We ran DFT (LDA) on RuIrNi4Al2C [P4/mmm] and found that its density of electronic states g(E) within roughly 0.4 eV on either side of the Fermi level is 0.667 states/eV per atom.